First-principles data

Compound, System, Functional, Computed band gap [eV]
Sb2SSe2, sheet, HSE06+D3, 1.02